DFT results

Within optB86b-vdW on r²SCAN geometries, Si migration by the vacancy mechanism in ZrSi2 [Cmcm] (self-diffusion, axes c < a < b) (remark: not checked against measurements; activation energies built on it missed their lab check) is found to have an E_m along [001] of 1.13 eV and an upper-bound activation energy for migration in three dimensions of 1.54 eV.
Within RPBE on r²SCAN geometries, vacancy-mediated sodium diffusion in ditantalum nitride [No. 162] (on Ta's site, paired with a vacancy of Ta) (remark: not checked against measurements; activation energies built on it missed their lab check) is found to have an activation energy for migration within the (001) plane of 3.91 eV, an upper-bound activation energy for migration in three dimensions of 4.37 eV and a highest transition-state energy among the impurity hops, referenced to the ground-state impurity–vacancy complex of 1.53 eV.
Cd migration by the interstitial mechanism in WC [P-6m2] was studied in r2SCAN (remark: not checked against measurements), where its activation energy for migration within the (001) plane equals 1.53 eV, its upper-bound activation energy for migration in three dimensions equals 4.04 eV, its dissolution energy of Cd at the rate-limiting saddle point (reference: bulk cadmium) equals 16.29 eV, its E_int − E_min, with E_int for the true interstitial and E_min for the lowest-energy form, on a host site equals 0.42 eV and its interstitial migration energy E_m along a path that never takes a substitutional site equals 3.82 eV.
diffusion of the interstitial H along the Σ5 (310)[001] symmetric tilt grain boundary in θ-CuAl2 was studied in RPBE (remark: not checked against measurements), where its E_m along [001] equals 0.11 eV, its E_m along [1-30] equals 0.54 eV, its migration barrier along the easiest direction, referenced to bulk equals -0.01 eV and its migration barrier in the easiest direction minus the bulk's, plus the segregation energy equals 0.02 eV.
Within optB86b-vdW on r²SCAN geometries, Na_i diffusion in diniobium nitride [No. 162] (remark: not checked against measurements) is found to have an activation energy for migration within the (001) plane of 0.60 eV, a 3D migration barrier of 1.24 eV and a dissolution energy of Na at the rate-limiting saddle point (reference: bulk sodium) of 8.10 eV.
Within RPBE on r²SCAN geometries, vacancy-mediated tungsten diffusion in dinickel silicide [No. 62] (on Ni's site, paired with a vacancy of Ni, axes b < a < c) (remark: not checked against measurements; activation energies built on it missed their lab check) is found to have an E_m along [010] of 1.64 eV, an upper-bound activation energy for migration in three dimensions of 2.30 eV and a highest transition-state energy among the impurity hops, referenced to the ground-state impurity–vacancy complex of 1.62 eV.
Re_i diffusion in vanadium aluminum carbide [No. 194] was studied in r2SCAN (remark: not checked against measurements), where its activation energy for migration within the (001) plane equals 0.77 eV, its upper-bound activation energy for migration in three dimensions equals 5.06 eV and its dissolution energy of Re at the rate-limiting saddle point (reference: bulk rhenium) equals 4.89 eV.
diffusion of the pair of substitutional Cl and a vacancy on Al sites along the Σ5 (310)[001] symmetric tilt grain boundary in L12 Al3Sc was studied in r2SCAN (remark: not checked against measurements; may depend on the cell's width), where its E_m along [1-30] equals 2.35 eV, its migration barrier along the easiest direction, referenced to bulk equals -0.04 eV and its migration barrier in the easiest direction minus the bulk's, plus the segregation energy equals -2.51 eV.
diffusion of the pair of substitutional S and a vacancy on Si sites along the coincidence interface of Si-terminated NiSi2(111) with Si-terminated 3C-SiC(111) (matched at 9:13 surface cells, rotated by 13.9°, SiC strained by 2.9% and 2.9%) was studied in r2SCAN (remark: this method missed its lab check; an idealized interface), where its E_m along [-101] equals 2.46 eV, its E_m along [1-21] equals 2.46 eV, its migration barrier along the easiest direction, referenced to bulk equals 0.90 eV and its migration barrier in the easiest direction minus the bulk's, plus the segregation energy equals 0.15 eV.
boundary diffusion of the substitutional-W/Ni-site-vacancy pair along the Σ3 (112) symmetric tilt boundary with [1-10] tilt axis in CsCl-type NiAl was studied in r2SCAN (remark: not checked against measurements; a path might leave an antisite behind; may depend on the cell's width; a lower path may exist), where its E_m along [11-1] equals 3.05 eV, its migration barrier along the easiest direction, referenced to bulk equals 0.11 eV and its migration barrier in the easiest direction minus the bulk's, plus the segregation energy equals -0.40 eV.
Br migration by the interstitial mechanism in anatase TiO2 [I41/amd] (path: the lowest for long-range travel, charge +1) was studied in PBEsol (remark: not checked against measurements), where its activation barrier for hopping equals 1.08 eV, its ΔV_m (> 0 if the migration barrier rises under compression) equals 1.6 Å^3, its rate of change of the diffusion barrier with equibiaxial tensile strain in the (001) plane equals -110 meV/%, its smallest signed change in migration barrier per unit tensile strain over all orientations, uniaxial stress along [100] equals -176 meV/% and its maximum strain derivative of the migration barrier over orientations, uniaxial stress along [100] (tensile strain positive) equals 84 meV/%.
Within PBEsol on r²SCAN geometries, vacancy-mediated potassium diffusion in gold [No. 225] (on Au's site, paired with a vacancy of Au) (remark: not checked against measurements) is found to have a 3D migration barrier of 0.59 eV, a highest transition-state energy among the impurity hops, referenced to the ground-state impurity–vacancy complex of 0.59 eV and a solute–vacancy binding energy (positive = attractive) of 0.37 eV.
Within r2SCAN, vacancy-mediated iron diffusion in hafnium [No. 194] (on Hf's site, paired with a vacancy of Hf) (remark: not checked against measurements) is found to have an activation energy for migration within the (001) plane of 0.87 eV, an upper-bound activation energy for migration in three dimensions of 0.89 eV, a highest transition-state energy among the impurity hops, referenced to the ground-state impurity–vacancy complex of 0.87 eV and a solute–vacancy binding energy (positive = attractive) of 0.05 eV.
Within PBEsol on r²SCAN geometries, vacancy-mediated lithium diffusion in rhodium aluminide [No. 221] (on Rh's site, paired with a vacancy of Rh) (remark: not checked against measurements; an upper bound; activation energies built on it missed their lab check) is found to have a 3D migration barrier of 3.51 eV and a highest transition-state energy among the impurity hops, referenced to the ground-state impurity–vacancy complex of 1.88 eV.
Vacancy-mediated niobium diffusion in hafnium monocarbide [No. 225] (on Hf's site, paired with a vacancy of Hf) was studied in PBEsol on r²SCAN geometries (remark: not checked against measurements; activation energies built on it missed their lab check), where its 3D migration barrier equals 6.26 eV and its highest transition-state energy among the impurity hops, referenced to the ground-state impurity–vacancy complex equals 6.28 eV.
Y migration by the vacancy mechanism in Nb [Im-3m] (on Nb's site, paired with a vacancy of Nb) was studied in RPBE on r²SCAN geometries (remark: not checked against measurements), where its 3D migration barrier equals 0.89 eV, its highest transition-state energy among the impurity hops, referenced to the ground-state impurity–vacancy complex equals 0.09 eV and its solute–vacancy binding energy (positive = attractive) equals 0.93 eV.
Within r2SCAN, Re migration by the vacancy mechanism in OsAl [Pm-3m] (on Al's site, paired with a vacancy of Al) (remark: not checked against measurements; activation energies built on it missed their lab check) is found to have a 3D migration barrier of 5.63 eV and a highest transition-state energy among the impurity hops, referenced to the ground-state impurity–vacancy complex of 5.63 eV.
Vacancy-mediated gold diffusion in niobium disilicide [No. 180] (on Nb's site, paired with a vacancy of Nb) was studied in r2SCAN (remark: not checked against measurements; an upper bound; activation energies built on it missed their lab check), where its E_m along [001] equals 5.12 eV, its upper-bound activation energy for migration in three dimensions equals 5.53 eV and its highest transition-state energy among the impurity hops, referenced to the ground-state impurity–vacancy complex equals 1.14 eV.
Within PBEsol on r²SCAN geometries, V migration by the interstitial mechanism in ZrB2 [P6/mmm] (remark: not checked against measurements) is found to have an activation energy for migration within the (001) plane of 0.94 eV and a 3D migration barrier of 0.96 eV.
Within optB86b-vdW on r²SCAN geometries, Mg migration by the vacancy mechanism in AuAl2 [Fm-3m] (on Al's site, paired with a vacancy of Al) (remark: not checked against measurements; activation energies built on it missed their lab check) is found to have a 3D migration barrier of 0.98 eV and a highest transition-state energy among the impurity hops, referenced to the ground-state impurity–vacancy complex of 0.64 eV.
Within r2SCAN, Na migration by the interstitial mechanism in MoC [P-6m2] (remark: not checked against measurements) is found to have an activation energy for migration within the (001) plane of 0.86 eV, a 3D migration barrier of 1.21 eV and a dissolution energy of Na at the rate-limiting saddle point (reference: bulk sodium) of 11.31 eV.
Within PBEsol, diffusion of the interstitial B along the coincidence interface of RuAl(110) with Ti-terminated TiN(111) (matched at 13:21 surface cells, rotated by 11.3°, TiN strained by 1.7% and -1.2%) (remark: the same calculation in r2SCAN missed its lab check; an idealized interface) is found to have an E_m along [001] of 1.96 eV, an E_m along [1-10] of 1.96 eV, a migration barrier along the easiest direction, referenced to bulk of 0.59 eV and a migration barrier in the easiest direction minus the bulk's, plus the segregation energy of -0.49 eV.
(110) twin-boundary diffusion of interstitial C in MnP-type NiSi was studied in PBEsol (remark: not checked against measurements), where its E_m along [001] equals 1.41 eV, its E_m along [1-10] equals 1.41 eV, its migration barrier along the easiest direction, referenced to bulk equals 0.47 eV and its migration barrier in the easiest direction minus the bulk's, plus the segregation energy equals -0.26 eV.
Within RPBE on r²SCAN geometries, vacancy-mediated beryllium diffusion in RuTi [No. 221] (on Ru's site, paired with a vacancy of Ru) (remark: not checked against measurements; a structure wasn't relaxed in its final electronic state; an upper bound; activation energies built on it missed their lab check) is found to have a 3D migration barrier of 3.72 eV.
Within RPBE, diffusion of the pair of substitutional P and a vacancy on Si sites in bulk fluorite NiSi2 (remark: not checked against measurements) is found to have a barrier to migration of 1.28 eV.
Within optB86b-vdW on r²SCAN geometries, Os_i diffusion in pentatitanium trisilicide [No. 193] (remark: not checked against measurements; a lower, disordered structure isn't counted) is found to have an E_m along [001] of 0.07 eV, a 3D migration barrier of 2.92 eV and a dissolution energy of Os at the rate-limiting saddle point (reference: bulk osmium) of 1.74 eV.
Within RPBE on r²SCAN geometries, vacancy-mediated tin diffusion in niobium monocarbide [No. 225] (on C's site, paired with a vacancy of C) (remark: not checked against measurements; the ideal crystal is unstable in this method; activation energies built on it missed their lab check) is found to have a 3D migration barrier of 2.61 eV and a highest transition-state energy among the impurity hops, referenced to the ground-state impurity–vacancy complex of 2.32 eV.
Within optB86b-vdW on r²SCAN geometries, vacancy-mediated germanium diffusion in niobium mononitride [No. 187] (on N's site, paired with a vacancy of N) (remark: not checked against measurements; a structure wasn't relaxed in its final electronic state; activation energies built on it missed their lab check) is found to have an activation energy for migration within the (001) plane of 3.62 eV, an upper-bound activation energy for migration in three dimensions of 5.65 eV and a highest transition-state energy among the impurity hops, referenced to the ground-state impurity–vacancy complex of 2.90 eV.
Within PBEsol on r²SCAN geometries, Si_i diffusion in Ta4N3 [No. 139] (vacancy-ordered rock-salt structure) (remark: not checked against measurements; a lower path may be missing) is found to have an activation energy for migration within the (001) plane of 4.61 eV, an upper-bound activation energy for migration in three dimensions of 5.94 eV and a dissolution energy of Si at the rate-limiting saddle point (reference: bulk silicon) of 8.26 eV.
Within RPBE on r²SCAN geometries, Nb migration by the vacancy mechanism in Ru2Al3 [I4/mmm] (on Al's site, paired with a vacancy of Al) (remark: not checked against measurements; a lower, disordered structure isn't counted; an upper bound; activation energies built on it missed their lab check) is found to have an activation energy for migration within the (001) plane of 1.08 eV, an upper-bound activation energy for migration in three dimensions of 3.50 eV and a highest transition-state energy among the impurity hops, referenced to the ground-state impurity–vacancy complex of 1.00 eV.
Cr_i diffusion in TiAlN2 [No. 141] (an ordered alloy) was studied in optB86b-vdW on r²SCAN geometries (remark: not checked against measurements), where its E_m along [001] equals 0.43 eV, its 3D migration barrier equals 0.67 eV and its dissolution energy of Cr at the rate-limiting saddle point (reference: bulk chromium) equals 8.48 eV.
Be_i diffusion in tantalum mononitride [No. 187] was studied in r2SCAN (remark: not checked against measurements), where its activation energy for migration within the (001) plane equals 4.45 eV, its upper-bound activation energy for migration in three dimensions equals 5.60 eV and its dissolution energy of Be at the rate-limiting saddle point (reference: bulk beryllium) equals 7.71 eV.